Calculated properties

Calculations on the reaction Hf(NMe2)4 → C8H23HfN4* + H* (by C-H scission; Hf(NMe2)4 = tetrakis(dimethylamido)hafnium) at a full inhibitor layer of diethyl disulfide (bound by Et2S2 → 2 C2H5S*; 2.7 per nm²) on bare tungsten(110) (slab cell with a surface area of 1.48 nm²) with r2SCAN+rVV10 (remark: the inhibitors move aside, over an unknown barrier) yield a Bader charge of the reacting W atom at the transition state of 0.21 e, a Bader charge of the reacting C atom at the transition state of 0.44 e and a Bader charge of the reacting H atom at the transition state of -0.33 e. Calculations on the reaction Ru(tmm)(CO)3 → Ru(tmm)(CO)2* + CO* (Ru(tmm)(CO)3 = tricarbonyl(trimethylenemethane)ruthenium) on bare tetragonal W2N(001), of the β-Mo2N type (1.46 nm² cell) with r2SCAN+rVV10 (remark: an unconfirmed saddle; the saddle may be that of another motion; the slab has a lower form) yield a Bader charge of the reacting W atom at the transition state of 1.41 e, a Bader charge of the reacting Ru atom at the transition state of 0.45 e and a Bader charge of the reacting C atom at the transition state of -0.14 e.